Calculated properties

According to hybrid DFT (HSE06), MgK2Cl2I2 (space group I4/mmm, #139) (at 2 GPa) has a volume change of -8.544 %.
At the r²SCAN+SOC level, Au3CuNi2Pt6Ir4 (space group P1, #1) (at 1.5 GPa) shows a calculated band gap E_g of 0.0 eV.
At the BEEF-vdW level, Cd3MgSe2Te2 (space group Cmmm, #65) shows a reflectivity at 589 nm of 39.42 %, an optical constant n at 589 nm of 4.086, a k (589 nm) of 1.055, an optical constant n at 193 nm of 1.391 and a k (193 nm) of 1.726.
According to DFT (r2SCAN), Nb4Ta5 (space group I4/mmm, #139) has a lattice parameter along the a axis of 9.913 Å, a unit-cell parameter c of 3.305 Å, a mass density of 13.05 g/cc, a mean nearest-neighbour distance of 2.848 Å, a shortest Nb–X distance (X in the first shell) of 2.830 Å and a longest Nb bond length in the first coordination shell of 2.878 Å.
At the PBEsol+DMFT level, CuTl2Cl2Br2 (space group I4/mmm, #139) shows a largest lasting magnetic moment of any d shell in the paramagnetic regime of 0.016 μB, a largest unscreened (instantaneous) d-shell local moment of 0.204 μB and a quasiparticle mass enhancement of 1.000.
According to PET-OMat-S (machine-learned potential), AlCu4Pt2 (space group R3m, #160) has an elastic stiffness constant C44 of 37.93 GPa, a Poisson's ratio from the Hill-averaged bulk and shear moduli of 0.352, a polycrystalline P-wave velocity of 4.377 km s⁻¹, a transverse elastic wave velocity in the polycrystal of 2.094 km s⁻¹ and a Debye temperature (elastic) of 293.9 K.
At the hybrid DFT (HSE06) level, ordered CaAl1.5Ga2.5 (space group Amm2, #38) (+3% biaxial strain in the (010) plane, other dimensions held) shows a DOS within ~0.2 eV of E_F of 0.197 states/eV per atom.
According to DFT (r2SCAN), Sc5Ag4Al (space group P4/mmm) has a DOS within ~0.2 eV of E_F of 0.654 states/eV per atom.
At the PET-MAD-S 1.6 (machine-learned potential) level, AlInLi2S2TeSe (space group P1, #1) shows a volume of 24 A^3/atom.
According to SCAN+rVV10, C8H9IN2O3 (space group P-1, #2) (remark: doubtful: it includes the strain energy of another functional's geometry) has a ΔE_f of -0.4 eV/atom.
According to DFT-PBEsol, Bi3Ba4LiO12 (space group Im-3m, #229) (-2% uniaxial strain along [111]) has an E_strained − E_unstrained of 2.871 meV atom⁻¹ and a longitudinal stress in uniaxial tension (+) or compression (−) of -2.968 GPa.
At the PBEsol+DMFT level, β-iron monoboride shows a calculated band gap E_g of 0.0 eV. As measured, it has a band gap of 0 eV (a metal, no gap).
At the hybrid DFT (HSE06) level, Cu3Mg2SbO6 (space group R-3c, #167) (-1.6% biaxial strain in the (10-10) plane) shows a calculated direct band gap of 2.630 eV.
At the r²SCAN-L level, Mo2InKO8 (space group P-3m1, #164) (remark: doubtful: it includes the strain energy of another functional's geometry) shows a ΔE_f of -2.1 eV/atom.
At the DFT-PBEsol level, Sr2TeSeV4O16 (space group C2/m, #12) (+1.5% uniaxial strain along [100], other dimensions held) shows a calculated band gap E_g of 1.6 eV.
According to DFT (r2SCAN), CuAg2Sc3 (space group P-3m1, #164) has a calculated band gap E_g of 0.0 eV.
At the DFT (r2SCAN) level, Co2Cu2GaSb (space group P-6m2) (remark: doubtful: it includes the strain energy of another functional's geometry) shows a ΔE_f of 0.1 eV/atom.
According to PET-OMat-S (machine-learned potential), Al3InAsSb3 (space group P3m1, #156) has a lowest optical phonon frequency at Γ (imaginary shown as negative) of 37.68 cm^-1.
At the DFT-PBEsol level, CdAgCsTe2 (space group I-4m2, #119) shows a lowest optical phonon frequency at Γ (imaginary shown as negative) of 23.41 cm^-1, a strong-absorption edge at α = 10 × 10⁴ cm⁻¹ of 2.372 eV, a reflectivity at 589 nm of 29.86 %, an optical constant n at 589 nm of 3.372, a k (589 nm) of 0.337 and an optical constant n at 193 nm of 1.117.
At the SOGGA11 level, Cu2Rh6Ca3Ba (space group R3m, #160) (-3.6% uniaxial strain along [0001]) shows a calculated band gap E_g of 0.0 eV.
At the PET-OMat-S+D3(BJ) (machine-learned potential) level, lithium thiogallate (space group I-42d, #122) shows an elastic stiffness constant C44 of 36.31 GPa, a Poisson's ratio from the Hill-averaged bulk and shear moduli of 0.294, a polycrystalline P-wave velocity of 5.194 km s⁻¹, a transverse elastic wave velocity in the polycrystal of 2.804 km s⁻¹ and a Debye temperature (elastic) of 346.3 K.
At the DFT-PBEsol level, C14 Laves phase Cr2Ti (-1% biaxial strain in the (0001) plane) shows a DOS within ~0.4 eV of E_F of 0.768 states/eV per atom, an E_strained − E_unstrained of 2.763 meV atom⁻¹ and an average in-plane stress (tensile positive) of -3.347 GPa.
According to SevenNet-0 (machine-learned potential), Hf2S3 (space group C2/m) has a volume of 20 A^3/atom.
According to DFT (r2SCAN), Ga2Co4FeMn (space group R3m, #160) (R3m order with 75% unlike pairs) has a mass density of 8.768 g/cc, a mean nearest-neighbour distance of 2.444 Å, a lattice parameter along the a axis of 4.014 Å and a unit-cell parameter c of 39.58 Å.
According to SevenNet-0 (machine-learned potential), AlMn5Ti6 (space group Immm, #71) has a Voigt–Reuss–Hill shear modulus of 53.98 GPa, a Hill Young's modulus E_H of 145.8 GPa, a Poisson's ratio from the Hill-averaged bulk and shear moduli of 0.350, a polycrystalline P-wave velocity of 6.281 km s⁻¹, a transverse elastic wave velocity in the polycrystal of 3.017 km s⁻¹ and a Debye temperature (elastic) of 421.6 K.
At the hybrid DFT (HSE06) level, LiK2Rb3P2 (space group R-3m, #166) shows an effective mass of electrons of 0.20 m_0.
At the PET-OMat-S (machine-learned potential) level, NiCo2CuSn2 (space group Immm) shows a ΔE_f of 0.1 eV/atom.
At the DFT (r2SCAN) level, nickel(III) oxide (space group Cmcm, #63) shows a mass density of 6.282 g/cc, a mean nearest-neighbour distance of 1.885 Å, a lattice parameter along the a axis of 2.807 Å, a b lattice parameter of 9.158 Å, a unit-cell parameter c of 6.803 Å and an average distance from the Ni site to its first coordination shell of 2.066 Å. In the lab, Ni2O3 (phase not stated) shows a density of 4.83 g/cm³.
At the PBEsol+U+SOC level, UYO4 (space group P4/mmm, #123) shows a net magnetization of 0.1 μB/atom.
According to DFT (LDA), Sn2As2Te5 (space group P3m1, #156) (P3m1 order with 36% unlike pairs) has a DOS within ~0.4 eV of E_F of 0.203 states/eV per atom.
According to r²SCAN+D3(BJ), Pt4SnS10 (space group C2/m, #12) (at 4.5 GPa) has a volume of 18 A^3/atom.
At the DFT-PBEsol level, CrZnRbF6 (space group P312, #149) shows a ΔE_f of -2.6 eV/atom.